Simulation summary

rev-vdW-DF2 run on hydroxylated α-cristobalite SiO2(101) (single silanols, 4.9 OH/nm²), band of the O-H stretch of hydrogen-bonded OH bonded to Hf and Si (one mode per cell) at the reacting site before the step O-HfBr3* + H2S → O-HfBr2(SH)* + HBr (earlier: HfBr4 binds at O-H and loses Br as HBr), slab model with a cell area of 1.6 nm² finished: mean bond distance of the stretching bonds = 0.991 angstrom